[B2GP-PLYP-D3(BJ)//ωB97X-D3(BJ)] gas-phase dissociative ionization e⁻ + HfCl2(NMe2)2 → HfCl(NMe2)2 + Cl⁺ + 2 e⁻ (remark: not checked against measurements): thermochemical threshold at 0 K = 18.42 eV
[ωB97M-V//ωB97X-D3(BJ)] Br⁻ formation from gaseous HfOBr2 by electron-induced ion-pair dissociation, leaving HfOBr⁺ (remark: not checked against measurements): thermochemical threshold at 0 K = 8.66 eV